Crystal  System  Functional  Remark  ¹⁷O quadrupolar coupling constant C_Q [MHz]
InGaZnO₄ with an amorphous structure  O atom (bonded to 1 In and 3 Zn at 1.91 to 2.13 Å), sample 1, generated by quenching, no defect introduced  LAK on r²SCAN geometries  such values missed their lab check; a learned potential made the glass  -1.19